Simulation summary

According to B3LYP-D4/C-PCM, the first transition state in the aqueous cleavage of the Si-O bond of Si(CH3)2-O in the ring Si(CH3)2O(SiH2O) (a cluster model of a low-k organosilicate) by H3PO4 (3 further explicit waters, etchant at 1 mol/L, associative path; at this point: Si-O forms) has an interatomic distance r(Si-O) for the bond to the departing group of 1.745 Å, an imaginary frequency (absolute value) of 59 cm⁻¹, a length of the forming Si–O bond of 2.404 Å and an attack angle relative to the bond to the leaving group of 80 degrees.
At the B3LYP-D4/C-PCM level, the fourth intermediate in the aqueous cleavage of the Si-O bond of SiF3-OSiH3 (a cluster model of SiO2) by H3PO4 (4 further explicit waters, etchant at 1 mol/L, associative path; at this point: adduct) shows an interatomic distance r(Si-O) for the bond to the departing group of 1.910 Å.